orthorhombic SrZn₂O₃ in Cmc2₁ by GGA-PBEsol -> density ρ 5.26 g/cc
monoclinic Ba₃Ge₃H₂ in C2/m by r2SCAN+rVV10 -> density ρ 4.68 g/cc, formation energy ΔEcp relative to the most competing phases 25 meV/atom, cohesive energy of the solid 3.59 eV/atom, D(EF) 0.12 per eV per atom
ReZn6 in Fm-3m by r²SCAN -> density ρ 9.07 g/cc, formation energy ΔEcp relative to the most competing phases -90 meV/atom, cohesive energy of the solid 2.44 eV/atom, D(EF) 0.14 per eV per atom
Zr3InB in Pm-3m by r²SCAN -> density ρ 6.56 g/cc, cohesive energy of the solid 5.64 eV/atom, D(EF) 0.554 per eV per atom
trigonal Ca₂H₂(CN₂) in P-3m1 by r2SCAN+rVV10 -> density ρ 2.10 g/cc, formation energy ΔEcp relative to the most competing phases 22 meV/atom, cohesive energy of the solid 4.65 eV/atom
orthorhombic Li₂Al in Cmcm by r2SCAN+rVV10 -> density ρ 1.37 g/cc, formation energy ΔEcp relative to the most competing phases -1 meV/atom, cohesive energy of the solid 2.49 eV/atom, D(EF) 0.23 per eV per atom
hexagonal Ca₃Ag₃TlP₂ in P-62m by GGA-PBEsol -> density ρ 6.33 g/cc, D(EF) 0.30 per eV per atom
tetragonal Pd₂AlI in I4/mmm by rev-vdW-DF2 -> density ρ 7.17 g/cc, formation energy ΔEcp relative to the most competing phases 74 meV/atom, D(EF) 0.18 per eV per atom
monoclinic Sn₂P₂Se₆ in Pc by r2SCAN+rVV10 -> density ρ 4.90 g/cc, formation energy ΔEcp relative to the most competing phases 9 meV/atom, cohesive energy of the solid 3.32 eV/atom [experimental value: Sn2P2Se6 (P21/c): density 5.056 g/cm³ (single crystal, calculated from X-ray cell)]
triclinic YAl₂AsSe₆ in P1 by r2SCAN+rVV10 -> density ρ 4.22 g/cc, formation energy ΔEcp relative to the most competing phases 55 meV/atom, cohesive energy of the solid 4.14 eV/atom
Sr2PbSe3 in Immm by r2SCAN+rVV10 -> density ρ 5.71 g/cc, formation energy ΔEcp relative to the most competing phases 8 meV/atom, cohesive energy of the solid 4.33 eV/atom
orthorhombic PaNiGa₂ in Cmcm by r²SCAN -> density ρ 10.44 g/cc, formation energy ΔEcp relative to the most competing phases 76 meV/atom, cohesive energy of the solid 4.61 eV/atom, D(EF) 0.88 per eV per atom
monoclinic Li₂CoF₅ in C2/m by r2SCAN+U -> density ρ 3.16 g/cc, formation energy ΔEcp relative to the most competing phases 25 meV/atom
orthorhombic ZrReTc in Imma by r²SCAN -> density ρ 12.08 g/cc, formation energy ΔEcp relative to the most competing phases 30 meV/atom, cohesive energy of the solid 6.85 eV/atom, D(EF) 1.07 per eV per atom
rhombohedral Ca₃Ag₇Ga₂ in R-3m by r²SCAN -> density ρ 6.73 g/cc, formation energy ΔEcp relative to the most competing phases 66 meV/atom, cohesive energy of the solid 2.92 eV/atom, D(EF) 0.44 per eV per atom
rock-salt LaSe in Fm-3m by r²SCAN -> density ρ 6.36 g/cc, formation energy ΔEcp relative to the most competing phases -114 meV/atom, cohesive energy of the solid 5.49 eV/atom, D(EF) 0.64 per eV per atom [experimental value: cohesive energy 1062 kJ/mol (extrapolated to 0 K from high temperature, Knudsen effusion mass spectrometry)]